With DFT (PBEsol), we obtain for Mn2RuAl5 (Imm2) an E_form of -0.36 eV atom⁻¹.
Calculations on Ag4TeSe5 (I4/m) with PET-OMat-S (machine-learned potential) yield an E_form of -0.04 eV atom⁻¹.